Calculations on the etch step (*O)SiF3 + Cl(g) → *O• + SiClF3(g) (Cl• breaking the last Si-O back bond, from the Si side; once the site has reacted with 1 HF) on amorphous SiO2 with 4.1 F per nm² (at a site where one Si atom starts bonded to F at 1.56, F at 1.56, F at 1.57, O at 1.60 Å, 1.45 nm² cell) with ωB97M-V//r²SCAN+rVV10 with a CCSD(T) cluster correction (remark: not checked against measurements; one patch of a glass that a learned potential made; one site of one small amorphous model; the surface is metastable, as it has a lower form) yield a desorption energy (E_des) of the gas-phase product of 0.29 eV.
With r²SCAN+rVV10, we obtain for the etch step *Ga + *OH + HCl(g) → *Ga-Cl + H2O(g) (HCl turning OH into H2O; once the site has reacted with 1 HCl) on bare β-Ga2O3(010) (1.37 nm² cell) (remark: not checked against measurements; includes a rearrangement after desorption; the surface is metastable, as it has a lower form) a desorption energy of the gas-phase product of 1.44 eV.
Calculations on the reaction Si-H* + SiH2(NMe2)2 → Si-SiH2(NMe2)* + HNMe2 (ligand exchange on a hydrogen-ended surface) on H-terminated Si(100)-(2×1) with one H per dimer atom (1.18 nm² cell) with HSE06-D3(BJ)//r²SCAN+rVV10 (remark: not checked against measurements; includes a rearrangement after desorption; the by-product is still bonded) yield a desorption energy E_des of the gaseous product of -0.20 eV.
With HSE06-D3(BJ)//r²SCAN+rVV10, we obtain for the etch step (*Ge)(*GeH)GeF2 + HF(g) + H2O(g) → (*GeH)GeF3 + *GeH + H2O(g) (HF breaking the Ge-Ge back bond, with H2O as the proton's relay; once the site has reacted with 1 HF) on Ge(110) with a monolayer of H (one on each outermost Ge atom) (1.36 nm² cell) (remark: not checked against measurements; a better way to the gas may need less; other bonds change too) a desorption energy of the gas-phase product of 0.29 eV.
With HSE06-D3(BJ)//r²SCAN+rVV10, we obtain for the reaction O-H* + Hf(NMe2)4 → O-Hf(NMe2)3* + HNMe2 (first ligand exchange) on hydroxylated wurtzite ZnO(10-10) with 3.0 terminal OH, 3.0 bridging OH and 3.0 H2O per nm² (1.34 nm² cell) (remark: not checked against measurements; includes a rearrangement after desorption) an E_des of the gaseous product of -0.09 eV.